Calculated properties

DFT (PBEsol) predicts that Rh_5 on fully CH3-terminated Si(111) (one CH3 on each top Si atom) (lowest form found, unreacted with the surface) (remark: the same calculation in r2SCAN+rVV10 missed its lab check; may include a change of the surface itself; an atom lies within the surface; includes the cost of raising sunken adatoms to the surface; rests on an intact structure that is metastable against reacting with the surface) has an energy to detach one atom as an isolated adatom of 0.01 eV.
hybrid DFT (HSE06) predicts that H interstitial defect in a low-density amorphous InGaZnO4 network (5.53 g cm⁻³) (mean over sites) (remark: a learned potential made the glass; probably too shallow; leaves out levels buried in the valence band, so may be too shallow) has a filled Kohn-Sham level of H relative to the conduction band minimum (charge -1) of -2.06 eV.
r2SCAN on r2SCAN+rVV10 geometries gives an O atom (bonded to H and C) of intact adsorbed HCOOH on SiO2 (amorphous, dried, strained and exposed Si, free OH: 1.4/nm²) (coverage 0.69 per nm²) (remark: one small patch, and a learned potential made the glass; the surface is metastable, as it has a lower form; at best metastable, as a reacted form is lower; less sure, as electrons probably drifted into a level that the hole pulls down) a Bader charge of O (with the core hole, counting its charge) of -0.69 e and an adsorbate's gain of Bader electrons with the core hole (which overstates the charge transfer) of 0.22.
transition-state theory on ωB97M-V//r2SCAN+rVV10 predicts that tetrakis(tert-butoxo)hafnium adsorbed on a full inhibitor layer of acetic acid (bound by AcOH + OH* → C2H3O2* + H2O; 6.7 per nm²), less one molecule per cell, on amorphous HfO2 with 6.7 OH/nm² (1.19 nm² cell, gas at 10 Pa) (remark: not checked against measurements; crowded by its periodic images; one patch of a glass that a learned potential made; with estimated vibrations) has a log10 of the equilibrium fractional coverage by the intact molecule, ignoring reactions (250 °C) of -5.8.